Calculated properties

At the G0W0@ωB97X-D3(BJ)//ωB97X-D3(BJ) level, gaseous Co(acac)(C2H4) (name: (acetylacetonato)(ethylene)cobalt) (remark: not checked against measurements) shows a BE of occupied level 25 (levels counted from the highest, degeneracies grouped) of 13.9 eV, a BE of occupied level 26 (levels counted from the highest, degeneracies grouped) of 14.2 eV, a BE of occupied level 27 (levels counted from the highest, degeneracies grouped) of 14.2 eV, a BE of occupied level 28 (levels counted from the highest, degeneracies grouped) of 14.4 eV, a BE of occupied level 29 (levels counted from the highest, degeneracies grouped) of 14.7 eV and a BE of occupied level 30 (levels counted from the highest, degeneracies grouped) of 14.7 eV.
According to rev-vdW-DF2, the elementary step CH2CHCH* + * → CHCHCH* + H* on Pt(111) (remark: this method missed its lab check) has an activation energy from the adsorbed reactant of 0.80 eV.
According to HSE06 hybrid DFT, a V_As defect in the vicinity of the interface between HfO2 and the Ga-terminated (001) surface of GaAs (at 1.8 Å into GaAs off interface 1, the cation-terminated GaAs (001) upper face bordering HfO2, with bonds to 4 Ga) (remark: one site in one model) has a net spin moment, q = -1 of 0.00 μB and a d_min(Ga–Ga) across the vacancy, q = -1 of 2.57 Å.
According to ωB97X-D3(BJ), the protolytic cleavage of a ligand from WBr5 by HN(CH3)2 yielding W(N(CH3)2)Br4 and HBr in the gas phase has a reacting W-Br bond length in reactant 1 of 2.39 Å, a Mayer bond order of the first reactant's reacting tungsten–bromine bond of 1.20, a Hirshfeld charge of W in the first reactant of 0.39 e, a r(H-N) for the reacting bond of reactant 2 of 1.01 Å and a BO_Mayer(H–N) of the reacting bond in reactant 2 of 0.98.
According to LAK with a full core hole on r2SCAN geometries, an O atom (of a hydroxyl; neighbours In at 2.11 Å (which has 6 O), In at 2.20 Å (6 O), In at 2.33 Å (6 O); H at 0.974 Å; 0.97 Å from the defect) at interstitial H (charge +1; as a hydroxyl; nearest metals In at 2.5 Å, In at 2.6 Å, In at 2.6 Å, In at 3.0 Å and In at 3.4 Å) in amorphous In2O3 (1 eV broadening, energy scale calibrated to ZnO's measured peak) (remark: such values missed their lab check; a learned potential made the glass) has an E_onset (O K-edge, σ = 0.25 Mb) of 533.98 eV, an O K-edge absorption centroid position in the 528–548 eV window of 539.18 eV, an O K-edge XANES peak energy (peak 1 of 2) of 536.2 eV and an energy of the 2nd of 2 maxima in the oxygen K-edge X-ray absorption spectrum of 541.9 eV.
According to r2SCAN meta-GGA, an O atom (bonded to 2 Ga and 2 Zn; 3.17 Å from the defect) at an O vacancy holding one H (charge -1; as H on metal; the missing O was bonded to 3 Ga; nearest metals Ga at 1.6 Å, Ga at 1.7 Å, Ga at 2.2 Å, Ga at 3.2 Å and Ga at 3.3 Å) in amorphous gallium-zinc oxide (5:1 Ga:Zn) (remark: such values missed their lab check; a learned potential made the glass; metals trap two of the electrons; the sign means little, as η is near 1) has a nuclear quadrupole coupling constant C_Q of ¹⁷O of -2.70 MHz and a quadrupolar asymmetry of 0.95.
At the r2SCAN+rVV10 level, the band of the bend of OH bonded to Hf and Si (mixed with the bend of OH bonded to Hf; Hf-O stretch of OH bonded to Hf; the lower in wavenumber of 2 such; 2 modes per cell) at the reacting site before the step Hf-O-H* + SiMe3(NMe2) → Hf-O-SiMe3* + HNMe2 (earlier: HfCl4 binds at O-H and loses Cl as HCl, then H2O replaces the grafted group's Cl with OH, releasing HCl (three times)) on hydroxylated α-cristobalite SiO2(101) (single silanols, 4.9 OH/nm²) (1.6 nm² surface cell) (remark: less sure, as it couples to atoms that were held) shows an assigned motion's contribution to the vibrational band of 41 %.
At the r2SCAN ΔSCF level, an O atom (neighbours Ga at 1.81 Å (which has 4 O), Zn at 1.89 Å (4 O), Zn at 1.95 Å (4 O); 2.65 Å from the defect) at interstitial H (charge -1; as H on metal; nearest metals Zn at 1.6 Å, Zn at 1.7 Å, Ga at 2.8 Å, Ga at 3.3 Å and Zn at 3.4 Å) in amorphous Ga-Zn oxide (Ga:Zn = 1:1) (remark: not checked against measurements; a learned potential made the glass; usually not the lowest form at this charge; includes a lasting rearrangement of the glass; without the cell's charged background, about 0.2 eV higher per unit of positive charge) shows an O 1s core-level binding energy shift relative to the O average in the defect-free film of -0.35 eV.
At the transition-state theory with Eckart tunneling on PBE0-D3(BJ)//ωB97X-D3(BJ) level, the gas-phase ligand exchange Cu(P(CH3)3)(acac) + Al(CH3)3 → Cu(P(CH3)3)(CH3) + Al(acac)(CH3)2 (acac: acetylacetonate) (remark: not checked against measurements; a far lower saddle may exist; overstated, as the saddle lies below the reactants) shows a log10(k∞/cm³ molecule⁻¹ s⁻¹) at 100 °C of -12.5, a log10(k∞/cm³ molecule⁻¹ s⁻¹) at 200 °C of -13.3, a log10(k∞/cm³ molecule⁻¹ s⁻¹) at 300 °C of -13.8 and a log10(k∞/cm³ molecule⁻¹ s⁻¹) at 400 °C of -14.2.
According to RPBE ΔSCF on r2SCAN+rVV10 geometries, a surface Ti atom (bonded to H and 8 Si; level with the adsorbate-free surface's top heavy atom) beside intact adsorbed SiH3(NiPr2) on clean C54-TiSi2(001) slab (at a coverage of 0.64/nm²) (remark: its lab check passed, but had no case like this; the thin slab distorts; the surface is metastable, as it has a lower form; a bond of the surface opens) has a Ti 2p3/2 BE shift from the substrate signal of 0.42 eV.
According to DFT-LDA, Si/Ti co-substituted Pca2₁ HfO2 (Si on 6.25% of cation sites, Ti on 6.25% of cation sites) (no applied stress, one quasirandom Hf28Si2Ti2O64 supercell, single-domain homogeneous reversal, Pbcm-mediated, O crossing from one side of the cation planes to the other) (remark: not checked against measurements; the polar phase is strongly distorted) has a polarisation switching barrier of 158.8 meV per formula unit, an energy offset of the reversed-polarization state from the starting state, without dopant migration of -1.3 meV per formula unit and a ½ΔP on switching, c-axis component of 86.7 μC cm⁻².
At the HSE06 on r2SCAN geometries level, a Zn atom (bonded to 4 O; 3.58 Å from the defect) at interstitial H (charge -1; as H on metal; nearest metals Ga at 1.7 Å, Ga at 1.8 Å, Zn at 2.7 Å, Zn at 3.0 Å and Ga at 3.1 Å) in amorphous gallium-zinc oxide (2:1 Ga:Zn) (remark: such values missed their lab check; a learned potential made the glass; usually not the lowest form at this charge) shows a C_Q(⁶⁷Zn) of 13.5 MHz.
According to r2SCAN meta-GGA, the recoil ejection of H from the surface of AlN(10-10) with one F on each top Al and one H on each top N (primary knock-on atom H, 0.64 Å deeper than the outermost atom, 1 H–N bond to the slab, directed along the normal toward vacuum, 0.93 nm² cell, 0 K) (remark: on a coarse k-mesh that may miss the band edges) has a computed pre-recoil slab bandgap of 5.30 eV.
At the ωB97M-V//r2SCAN+rVV10 level, the etch step *HfCl + HCl(g) → *HfCl-Cl + H (on 1 O), where Cl is shared with Hf (HCl splitting its H-Cl bond; once the site has reacted with 1 HCl) on clean (-111)-oriented slab of monoclinic HfO2 (1.31 nm² supercell) (remark: not checked against measurements) shows an adsorption energy of the reactant in the initial state, negative when bound of -0.66 eV.
At the r2SCAN meta-GGA level, cleavage through a sheet of Ni on Au sites in the (111) plane of Au (space group Fm-3m) (3.39 Ni per nm² or 1 per 4 primitive cells of the plane, neutral cell, cut between atomic planes 2.38 Å apart, with Ni on the relaxed surface after cleaving) shows an electron work function (of the face with Ni) of 4.98 eV.
At the r2SCAN on r2SCAN+rVV10 geometries level, the reaction Ti-O + H2 → Ti-H + H-O of one molecule with one Ti-O bond in non-crystalline SrTiO3 (at one 1.8 Å bond picked as typical, with the attacked Ti bonded to 4 O, and the leaving O to 1 Ti and 4 Sr at angles of 83°, 86°, 106° and 120° to the bond) (remark: the same calculation in r2SCAN+rVV10 missed its lab check on reaction energies; a learned potential made the glass; other bonds change too; the search is unsure in glasses with a metal; reducing the cations instead may be far more favourable; the attacked bond doesn't fully break) shows a reaction energy relative to the gas-phase molecule and the pristine glass (negative = exothermic) of 1.50 eV.